Simulation summary

Q: What does DFT-PBE give for silver (space group No. 229)?
A: The average Fermi velocity is 13.56 10⁵ m/s, the C11 is 83.00 GPa, the C12 is 91.90 GPa and the C44 is 52.68 GPa.